First-principles data

Compound	Symmetry	System	Functional	Result
Cr2As	P4/nmm	(001) surface, Cr termination above As	DFT-r2SCAN	Δz of surface Cr (positive away from the slab center) -0.13 angstrom
HfGeS	P4/nmm	(001) surface, ending in S over Hf	DFT-r2SCAN	Δz of surface S (positive away from the slab center) 0.09 angstrom
Nd3Pt7Sb4	C2/m	(100) surface, NdPtSb termination above Sb	DFT-r2SCAN	Δz of surface Pt (positive away from the slab center) -0.45 angstrom; Δz of surface Sb (positive away from the slab center) 0.34 angstrom; Δz of surface Nd (positive away from the slab center) -0.10 angstrom
KNa2P3O9	P-1	(100) surface, O termination above KO2	DFT-r2SCAN	Δz of surface O (positive away from the slab center) -0.14 angstrom
Tl2Cu2Hf3Se8	C2/m	(100) surface, Se termination above Tl	r2SCAN+rVV10	Δz of surface Se (positive away from the slab center) -0.38 angstrom
NbRh	P4/mmm	(001) surface, a half-occupied layer of Rh termination above Nb	DFT-r2SCAN	Δz of surface Rh (positive away from the slab center) -0.20 angstrom
ScAu2	I4/mmm	(101) surface, Au termination above Sc	DFT-r2SCAN	Δz of surface Au (positive away from the slab center) -0.07 angstrom
Ba2NiTeO6	R-3m	(01-12) surface, Ba termination above O	r2SCAN+U	Δz of surface Ba (positive away from the slab center) -0.34 angstrom
ordered Ga0.5Al0.5BO3	R-3	(10-11) surface, a half-occupied layer of Ga termination above O	DFT-r2SCAN	Δz of surface Ga (positive away from the slab center) 0.00 angstrom
Zr2Sn	Pnma	(210) surface, Sn termination above 2 Zr	DFT-r2SCAN	Δz of surface Sn (positive away from the slab center) 0.30 angstrom
Ba3Si4	P4_2/mnm	(100) surface, Si termination above 3 Si, Ba and 4 Ba	DFT-r2SCAN	Δz of surface Si (positive away from the slab center) -0.01 angstrom
PrCuSb2	P4/nmm	(100) surface, PrCuSb2 termination above PrCuSb2	DFT-r2SCAN	Δz of surface Pr (positive away from the slab center) -0.21 angstrom; Δz of surface Cu (positive away from the slab center) -0.52 angstrom
La2Co2Ga2C	C2/m	(20-1) surface, Ga termination above Co	DFT-r2SCAN	Δz of surface Ga (positive away from the slab center) 0.01 angstrom
litidionite (KNaCuSi4O10)	-	(01-1) surface, a half-occupied layer of O termination above Si, O, a half-occupied layer of O and O	DFT-r2SCAN	Δz of surface O (positive away from the slab center) -0.05 angstrom
BiAlIrO6	P-31c	(10-10) surface, Al (out of AlIr) termination above a half-occupied layer of O, a half-occupied layer of O, Ir (out of AlIr) and Bi2O4	DFT-r2SCAN	Δz of surface Al (positive away from the slab center) -0.44 angstrom
defect chalcopyrite CoGa2S4	-	(001) surface, a half-occupied layer of Ga termination above 2 S	DFT-r2SCAN	Δz of surface Ga (positive away from the slab center) -1.36 angstrom
MgIrPdSn	F-43m	(110) surface, MgIrPdSn termination above MgIrPdSn	DFT-r2SCAN	Δz of surface Mg (positive away from the slab center) 0.11 angstrom; Δz of surface Ir (positive away from the slab center) -0.22 angstrom; Δz of surface Pd (positive away from the slab center) -0.17 angstrom; Δz of surface Sn (positive away from the slab center) 0.12 angstrom
Cs2HgI4	P2_1/m	(010) surface, I termination above Cs2HgI2	r2SCAN+rVV10	Δz of surface I (positive away from the slab center) 0.01 angstrom
β-Sr2GeN2	-	(100) surface, Sr2GeN2 termination above Sr2GeN2	DFT-r2SCAN	Δz of surface Sr (positive away from the slab center) -0.03 angstrom; Δz of surface N (positive away from the slab center) -0.10 angstrom; Δz of surface Ge (positive away from the slab center) 0.13 angstrom
ScCrO4	I4_1/amd	(100) surface, O termination above ScCrO2	DFT-r2SCAN	Δz of surface O (positive away from the slab center) 0.00 angstrom
NH4BePO4	Pna2_1	(110) surface, a half-occupied layer of O termination above 2 H	DFT-r2SCAN	Δz of surface O (positive away from the slab center) -0.11 angstrom
Ca4Ni3(CN)2C	C2/m	(100) surface, Ca termination above N	DFT-r2SCAN	Δz of surface Ca (positive away from the slab center) -0.43 angstrom
SiSeS	C2/m	(20-1) surface, S termination above Se	r2SCAN+rVV10	Δz of surface S (positive away from the slab center) 0.02 angstrom
SrAg2SiSe4	I222	(001) surface, Ag termination above 2 Se	r2SCAN+rVV10	Δz of surface Ag (positive away from the slab center) -0.27 angstrom
La2MgVO6	R-3	(0001) surface, a half-occupied layer of Mg termination above LaO3	r2SCAN+U	Δz of surface Mg (positive away from the slab center) -0.28 angstrom
GaIrO4	I4_1md	(110) surface, 2 O termination above GaIr	DFT-r2SCAN	Δz of surface O (positive away from the slab center) 0.12 angstrom
LaPdCd2	Cmcm	(001) surface, Cd termination above LaPd	DFT-r2SCAN	Δz of surface Cd (positive away from the slab center) -0.10 angstrom
PtPb3Bi	P4_2/mnm	(100) surface, Bi termination above Pb	r2SCAN+rVV10	Δz of surface Bi (positive away from the slab center) -0.01 angstrom
TiGe2	P6222	(10-10) surface, ending in half a plane of Ti over 2 Ge	DFT-r2SCAN	Δz of surface Ti (positive away from the slab center) -0.36 angstrom
Ba3V2Se8	R-3m	(10-11) surface, a half-occupied layer of Ba termination above BaSe	r2SCAN+rVV10	Δz of surface Ba (positive away from the slab center) -0.96 angstrom
BaGe2	Pnma	(001) surface, ending in Ba over 2 Ge	DFT-r2SCAN	Δz of surface Ba (positive away from the slab center) -0.21 angstrom
ordered CuIn0.5Ga0.5Te2	I-42m	(001) surface, a half-occupied layer of Cu termination above 2 Te	r2SCAN+rVV10	Δz of surface Cu (positive away from the slab center) -1.25 angstrom